Computed values

Within DFT-r2SCAN, MnAu7 [I4/mmm] is found to have an elastic constant (C11) of 171 GPa, an elastic constant (C12) of 133 GPa, an elastic constant (C13) of 136 GPa, an elastic constant (C33) of 170 GPa, an elastic constant (C44) of 39.3 GPa and an elastic constant (C66) of 29.2 GPa.